Simulation summary

non-crystalline InGaZnO4, Zn atom (with a share of the trapped electrons; neighbours O at 1.94, 2.02 and 2.11 Å; nearest metal Ga at 2.58 Å; 1.56 Å from the defect) at an O vacancy holding one H (charge -1; as H on metal; the missing O was bonded to 1 In and 2 Ga; nearest metals Ga at 1.5 Å, Zn at 1.6 Å, Zn at 2.3 Å, Ga at 2.5 Å and Ga at 3.0 Å); r2SCAN ΔSCF (remark: not checked against measurements; a learned potential made the glass; metals trap two of the electrons, and in HSE06 such forms are almost never as stable as charge +1; without the cell's charged background, about 0.2 eV higher per unit of positive charge); core-level Zn 2p binding-energy shift (relative to its element's mean in the defect-free film) -0.15 eV